InGaAl4P6 (space group C222), neutral Li in an interstitial position, 24-atom cell, from the pure elements; LDA (remark: doubtful: it includes the strain energy of another functional's geometry); formation energy E_f: 0.26 eV
ZnSnSb2 (space group I-42d), S substituting for Sb, 1 in 16; r2SCAN (remark: doubtful); substitution energy E_sub: -0.23 eV
SiSn (space group P-6m2); r2SCAN+rVV10; highest phonon frequency at q = 0 for the cell used in the calculation: 446.5 1/cm
CoNiSi4 (space group P4/mmm); PBEsol; mean atomic volume: 12.6 A^3/atom
GaAl2P3 (space group I-4m2), (100) surface, 7.7 Å film; r2SCAN; EA: 4.29 eV
BST50 (space group Cm), neutral O self-interstitial, 30-atom cell, from the pure elements; PBEsol; formation energy E_f: 1.52 eV
PZT 50/50 (space group Pm), neutral Ti self-interstitial, 30-atom cell, from the pure elements; MACE-MPA-0 (machine-learned potential); formation energy E_f: 1.54 eV
C15 ZrV2 (space group Fd-3m), Nb substituting for Zr, 1 in 8; vdW-DF-C09; D(E) averaged from about 0.4 eV below to about 0.4 eV above EF: 1.824 states/eV per atom
rock salt hafnium nitride(001) surface, 9.1 Å film; revPBE; work function: 1.64 eV [experiment: HfN (Fm-3m): work function 3.7 eV]
Cs2AgGaF6 (space group Fm-3m), (110) surface, 6.4 Å film; PBE; IP: 6.35 eV
vacancy-ordered double perovskite cesium hafnium chloride(111) surface, 17.9 Å film; optB88-vdW; EA: 2.74 eV
indium antimonide, Cd dopant on an In site, 1 in 16; PBE; calculated E_LUMO − E_HOMO: 0.000 eV